DFT results

| Crystal | Symmetry | System | Functional | Remark | Result | experiment |
|---|---|---|---|---|---|---|
| YPt2Cu2 | I4/mmm | (100) surface, 7.5 Å film | vdW-DF-C09 | - | density of states within about 0.2 eV of the Fermi energy 0.321 states/eV per atom | - |
| chalcopyrite zinc germanium phosphide | No. 122 | - | HSE06 hybrid DFT | - | C44 69.05 GPa; ν (Hill average) 0.234; polycrystalline longitudinal sound velocity 6.122 km/s; speed of sound (shear waves, polycrystal) 3.607 km/s; θ_D^el 437.5 K | Debye temperature 420 K (chalcopyrite) |
| Tl2SeI4 | I4/mmm | (101) surface, 5.9 Å film | HSE06 hybrid DFT | - | valence band maximum below the vacuum level 5.91 eV | - |
| orthorhombic ordered Sc0.75Ga0.25N | No. 47 | Si-on-N substitution (site 4 of 5), 12.5% Si | DFT (PBEsol) | doubtful | total magnetic moment per cell 0.080 μB; maximum site-projected spin moment 0.025 μB | - |
| monoclinic CdHg4Se3Te2 | No. 8 | neutral Te monovacancy (next to 2 Cd and 2 Hg), 30-atom cell, from the pure elements | PET-OMAD-S (machine-learned potential) | - | energy of formation 1.45 eV | - |
| trigonal Mg3Zn3Se4Te2 | No. 156 | Sb-on-Te substitution (site 1 of 2), 1 in 6 | GAM | doubtful: the moment doesn't fit the electron count, so bands are partly filled on this k-mesh | total magnetic moment per cell 0.555 μB; maximum site-projected spin moment 0.101 μB | - |
| hexagonal Ti6AlCdP | No. 190 | - | r2SCAN meta-GGA | - | atomic volume 16.8 Å³ per atom | - |
| monoclinic Ba2LuBiO6 | No. 12 | neutral Ba monovacancy, 30-atom cell, from the pure elements | optPBE-vdW | doubtful: it includes the strain energy of another functional's geometry | energy of formation 9.12 eV | - |
| cubic Ba2CdTeO6 | No. 225 | (110) slab, 8.8 Å film | HSE06 hybrid DFT | - | electron affinity χ 4.20 eV | - |
| trigonal In2Te | No. 164 | (0001) slab, 11.0 Å film | HSE06 hybrid DFT | - | density of states within about 0.2 eV of the Fermi energy 0.369 states/eV per atom | - |
| Mg3S2Se | Immm | (010) surface, 7.9 Å film | HSE06 hybrid DFT | - | mean nearest-neighbour (NN) spacing 2.581 angstrom; film thickness (nucleus to nucleus) 5.532 angstrom; minimum interatomic distance 2.515 angstrom | - |
| cubic Zr4CuSe4S4 | No. 216 | - | DFT (PBEsol) | - | density of states within about 0.4 eV of the Fermi energy 0.287 states/eV per atom; Hill shear modulus 31.12 GPa; isotropic Young's modulus in the Voigt–Reuss–Hill (VRH) scheme 81.09 GPa; C11 101.9 GPa; C12 51.81 GPa; C44 35.97 GPa | - |